Simulation summary

According to HSE06+D3(BJ)//r2SCAN+rVV10, a single Bi adatom on Si(100)-(2×1), with one H on each dimer atom (remark: the same calculation in r2SCAN+rVV10 missed its lab check on metal adatoms) has a ΔE_ads from the free atom (negative = exothermic) of -2.025 eV.
According to r2SCAN on HSE06 geometries, a Cd-for-Ga substitution in GaN (charge 0, spin 1/2, about Cs symmetry, nucleus: Cd with 4 N at 2.14 to 2.26 Å, part of the defect, 2.26 Å from the atom with the most spin) (remark: the isotropic part lacks core polarization) has a ¹¹¹Cd isotropic hyperfine coupling constant of 253 MHz and an anisotropic ¹¹¹Cd hyperfine coupling constant b (A∥ = a + 2b) of -32.4 MHz.
According to DFT (r2SCAN), the 60 Zn atoms in amorphous oxide of In and Zn in the atomic ratio 1:5 (melt-quench model no. 5, without defects) (remark: not checked against measurements; a learned potential made the glass) has an initial-state Zn 1s XPS shift (std. dev. over atoms) of 0.20 eV, a lowest initial-state Zn 1s core-level shift (CLS) with respect to the mean binding energy of -0.50 eV and a maximum ΔE_B(Zn 1s) (initial-state, relative to the atoms' mean) of 0.49 eV.
At the HSE06 on r2SCAN geometries level, an O atom (bonded to 3 In and 1 Zn; 3.97 Å from the defect) at an O vacancy holding one H (charge +1; as H on metal; the missing O was bonded to 4 In; nearest metals In at 2.1 Å, In at 2.2 Å, In at 2.2 Å, In at 2.4 Å and In at 3.8 Å) in amorphous oxide of In and Zn in the atomic ratio 5:1 (remark: such values missed their lab check; a learned potential made the glass; includes a lasting rearrangement of the glass) shows a ¹⁷O quadrupole coupling constant (C_Q) of 3.04 MHz.